Computed values

* MgO (magnesium oxide) (Fm-3m): rigid-ion Morse (force field) highest zone-centre vibration of the computed cell 648.6 cm⁻¹
* CoNiGeSi(100) surface (P21), film 4.5 angstroms in thickness: revPBE density of states within about 0.2 eV of the Fermi level 0.613 states/eV per atom
* HfTiO4 (I41md): GLLB-SC mean electron effective mass 1.73 m_e
* intermetallic Ni3Sn(100) surface (Pmmn), film 8.5 angstroms in thickness: MACE-MPA-0 (machine-learned potential) surface energy 1.54 J/m2